Calculated properties

| formula | symmetry | functional | remark | V/N [Å³/atom] |
|---|---|---|---|---|
| hexagonal ordered Ge0.5Si0.5C | P-6m2 | GFN1-xTB (tight binding) | doubtful: it relaxed to a cell whose proportions differ from the given one's by over 8% | 18.3 |
| rhombohedral Au4CuY | R3m | PET-MAD-S 1.6 (machine-learned potential) | - | 18.6 |